Simulation summary

When LaZnNS in P3m1 is calculated with r2SCAN+rVV10, the formation energy is -1.4 eV per atom. We ran DFT-r2SCAN on BaRu2C2 in I4/mmm and found that its formation energy is 0.1 eV per atom. We ran DFT-r2SCAN on RbPaS3 in Cmcm and found that its formation energy is -1.8 eV per atom. When CeNiGeN in P4/nmm is calculated with DFT-r2SCAN, the formation energy is -1.0 eV per atom. We ran DFT-r2SCAN on SmMg3N3 in R3m and found that its formation energy is -1.1 eV per atom. We ran DFT-r2SCAN on TmZn3 in Pnma and found that its formation energy is -0.4 eV per atom. We ran DFT-r2SCAN on Na4Sn3S8 in P-4 and found that its formation energy is -0.9 eV per atom. We ran r2SCAN+U on CuNi4O8 in C2/m and found that its formation energy is -0.8 eV per atom.